Computed values

| Compound | System | Functional | Remark | Initial-state O 1s binding-energy shift (relative to its element's mean in the defect-free film) [eV] | Initial-state O 1s binding-energy shift (relative to the same atom without the defect) [eV] |
|---|---|---|---|---|---|
| amorphous InGaZnO4 (cooled at 3 K/ps) | O atom (neighbours Ga at 1.84 Å (which has 4 O), Ga at 1.85 Å (4 O), Zn at 2.06 Å (5 O); H at 2.27 Å; 2.27 Å from the defect) at an O vacancy with one H 2.9 Å away (charge -1; as H on metal; the missing O was bonded to 3 In; the metals nearest to the vacant site are In at 1.9 Å, In at 1.9 Å, In at 2.0 Å, Zn at 2.9 Å and Ga at 3.5 Å) | DFT-r2SCAN | not checked against measurements; a learned potential made the glass; metals trap two of the electrons, and in HSE06 such forms are almost never as stable as charge +1; includes a lasting rearrangement of the glass; without the cell's charged background, about 0.2 eV higher per unit of positive charge; with the core hole its sign may differ | -0.08 | -0.70 |
| amorphous Ga2O3 (a-Ga2O3) | O atom (neighbours Ga at 1.83 Å (which has 5 O), Ga at 1.92 Å (5 O), Ga at 1.96 Å (5 O); 2.17 Å from the defect) at an O vacancy holding one H (charge +1; as H on metal; the missing O was bonded to 3 Ga; nearest metals Ga at 1.6 Å, Ga at 2.8 Å, Ga at 3.0 Å, Ga at 3.1 Å and Ga at 3.3 Å) | DFT-r2SCAN | not checked against measurements; a learned potential made the glass; without the cell's charged background, about 0.2 eV higher per unit of positive charge; with the core hole its sign may differ | 0.61 | 0.80 |
| amorphous oxide with a metal composition of In:Ga:Zn = 2:3:1 | O atom (bonded to 2 In and 1 Ga; 3.09 Å from the defect) at an O vacancy (charge +2; the missing O was bonded to 2 In and 2 Ga; nearest metals Ga at 2.4 Å, In at 2.5 Å, Ga at 2.6 Å, In at 2.9 Å and In at 3.6 Å) | DFT-r2SCAN | not checked against measurements; a learned potential made the glass; without the cell's charged background, about 0.2 eV higher per unit of positive charge; with the core hole its sign may differ | -0.31 | 0.25 |
| amorphous ternary oxide containing gallium and zinc in a mole ratio of 1 to 1 | O atom (bonded to 2 Ga and 1 Zn; to 2 Ga and 2 Zn without the defect; 3.25 Å from the defect) at an O vacancy (charge 0; the missing O was bonded to 4 Zn; nearest metals Zn at 1.8 Å, Zn at 1.8 Å, Zn at 1.9 Å, Zn at 3.0 Å and Ga at 3.3 Å) | DFT-r2SCAN | not checked against measurements; a learned potential made the glass; with the core hole its sign may differ | -0.47 | -0.36 |